DFT results

| Crystal | Symmetry | System | Method | Remark | Result |
|---|---|---|---|---|---|
| YMn2Al3 | #191 | - | DFT (LDA) | - | density of states within about 0.4 eV of the Fermi level 0.958 states/eV per atom; spin polarisation near the Fermi level -25.65 %; largest spin moment on one atom 2.128 μB |
| Ti2PtNiSi2 | #11 | strained +3.38% in shear between [100] and [010] | DFT (PBEsol) | doubtful: the average over energy may be far from the value at the Fermi level itself, and can even change the other way | density of states within about 0.4 eV of the Fermi level 0.517 states/eV per atom |
| HfMo2N3 | C2/m | +1.6% uniaxial strain along [010], other dimensions held | DFT (PBE) | - | density of states within about 0.4 eV of the Fermi level 0.374 states/eV per atom; energy relative to the unstrained cell 3.533 meV/atom; uniaxial stress, positive in tension 7.314 GPa |
| TaNbCo4 | #164 | (0001) biaxial strain, ε = +2% | DFT (PBE) | - | density of states within about 0.4 eV of the Fermi level 1.478 states/eV per atom; spin polarisation near the Fermi level -11.35 %; largest spin moment on one atom 1.124 μB; energy relative to the unstrained cell 10.83 meV/atom; mean in-plane stress, positive in tension 7.343 GPa |
| TaSiC2 | #156 | (0001) biaxial strain, ε = +3% | PBE+SOC | - | density of states within about 0.4 eV of the Fermi level 0.279 states/eV per atom |
| RbOs2O6 beta-pyrochlore | - | (001) biaxial strain, ε = -2.25% | WC | - | density of states within about 0.4 eV of the Fermi level 0.587 states/eV per atom |
| CuCr2O4 | Imma | - | revPBE | doubtful | density of states within about 0.4 eV of the Fermi level 0.564 states/eV per atom |
| Li2Pd3SSe8 | #166 | - | DFT (LDA) | - | density of states within about 0.4 eV of the Fermi level 0.451 states/eV per atom |
| WMoAl10 | #149 | (0001) biaxial strain, ε = +1% | DFT (PBE) | - | density of states within about 0.4 eV of the Fermi level 0.191 states/eV per atom; energy relative to the unstrained cell 2.438 meV/atom; mean in-plane stress, positive in tension 2.600 GPa |
| IrNi3Si8 | #166 | (0001) biaxial strain, ε = +2.4% | DFT (PBE) | - | density of states within about 0.4 eV of the Fermi level 0.287 states/eV per atom; energy relative to the unstrained cell 13.78 meV/atom; mean in-plane stress, positive in tension 6.526 GPa |
| NbWO4 | #14 | at 6 GPa | SCAN | - | density of states within about 0.4 eV of the Fermi level 0.876 states/eV per atom |
| Zr2GeSi3 | #12 | - | rSCAN | - | density of states within about 0.4 eV of the Fermi level 0.242 states/eV per atom |
| Ga | R-3m | - | DFT (r2SCAN) | - | density of states within about 0.4 eV of the Fermi level 0.221 states/eV per atom |
| epsilon-AuSn2 | - | - | DFT (LDA) | - | density of states within about 0.4 eV of the Fermi level 0.396 states/eV per atom |
| Cu2SSe | #156 | - | PBE+D3(BJ) | - | density of states within about 0.4 eV of the Fermi level 0.348 states/eV per atom |
| Fe6Co5Ni | #47 | - | DFT (PBEsol) | - | density of states within about 0.4 eV of the Fermi level 0.901 states/eV per atom; spin polarisation near the Fermi level -63.68 %; largest spin moment on one atom 2.708 μB |
| PbSiCSn | #156 | at 4 GPa | DFT (LDA) | - | density of states within about 0.4 eV of the Fermi level 0.342 states/eV per atom |
| Ti3O5 | #12 | (100) plane strained biaxially by +1%, remaining dimensions unchanged | SCAN | - | density of states within about 0.4 eV of the Fermi level 0.407 states/eV per atom |
| Nb4SSe7 | #6 | - | DFT (PBE) | doubtful | density of states within about 0.4 eV of the Fermi level 0.691 states/eV per atom |
| Pb2Au3Sb3O8 | R32 | - | WC | - | density of states within about 0.4 eV of the Fermi level 0.378 states/eV per atom |
| Ti6CN5 | #12 | - | DFT (PBEsol) | - | density of states within about 0.4 eV of the Fermi level 0.359 states/eV per atom |
| La5Sb3 | #193 | - | DFT (PBEsol) | doubtful | density of states within about 0.4 eV of the Fermi level 1.047 states/eV per atom |
| MgAl | #74 | - | DFT (LDA) | - | density of states within about 0.4 eV of the Fermi level 0.422 states/eV per atom |
| cubic perovskite BaMoO3 | #221 | - | DFT (PBEsol) | - | density of states within about 0.4 eV of the Fermi level 0.384 states/eV per atom |